Calculated properties

We ran r²SCAN on a Ga atom (bonded to 4 O at 1.81 to 1.85 Å) in amorphous In-Ga-Zn-O (In:Ga:Zn = 1:4:1) (quenched sample no. 3, free of defects) (remark: such values missed their lab check; a learned potential made the glass; the sign means little, as η is near 1) and found that its C_Q(⁷¹Ga) is -8.2 MHz and its EFG asymmetry parameter η is 0.99. When a Ga atom (with a share of the trapped electrons; neighbours O at 1.89, 1.91 and 2.03 Å; nearest metal Ga at 2.44 Å; 2.77 Å from the defect) at interstitial H (charge -1; as a hydroxyl; nearest metals Ga at 2.2 Å, In at 2.6 Å, Ga at 2.8 Å, Ga at 2.8 Å and Ga at 3.1 Å) in amorphous oxide of In and Ga in the atomic ratio 1:5 is calculated with LAK on r2SCAN geometries (remark: such values missed their lab check; a learned potential made the glass; metals trap two of the electrons, and in HSE06 such forms are almost never as stable as charge +1; includes a lasting rearrangement of the glass), the C_Q(⁷¹Ga) is 29.5 MHz and the EFG asymmetry parameter η is 0.61. When a Ga atom (bonded to 4 O; 2.92 Å from the defect) at interstitial H (charge -1; as a hydroxyl; nearest metals Ga at 2.3 Å, Ga at 2.5 Å, In at 2.5 Å, Ga at 2.9 Å and In at 3.0 Å) in amorphous oxide of In and Ga in the atomic ratio 1:2 is calculated with LAK on r2SCAN geometries (remark: such values missed their lab check; a learned potential made the glass; metals trap two of the electrons, and in HSE06 such forms are almost never as stable as charge +1; includes a lasting rearrangement of the glass), the C_Q(⁷¹Ga) is -13.8 MHz. When a Ga atom (bonded to 5 O at 1.86 to 2.05 Å) in Ga2O3 in the amorphous state (quenched sample no. 7, free of defects) is calculated with HSE06 on r2SCAN geometries (remark: such values missed their lab check; a learned potential made the glass), the C_Q(⁷¹Ga) is -14.6 MHz.